Computed values

gaseous SiS2 (name: silicon disulfide) was studied in ωB97X-D3(BJ), where its Si-S distance (center to ligand) equals 1.907 Å and its S-Si-S angle equals 180 degrees.
Within ωB97X-D3(BJ), the reactant-side complex (CH₃CH₂SH + Si(OH)(OSiH₃)₃ → H₂O + Si(OSiH₃)₃(SCH₂CH₃), gas phase) (singlet; second reactant: a molecular model of a lone silanol; surface modeled: silica) is found to have a Si-S distance (bond that the reaction forms) of 3.90 Å and a Si-S Mayer bond order (bond that the reaction forms) of 0.00.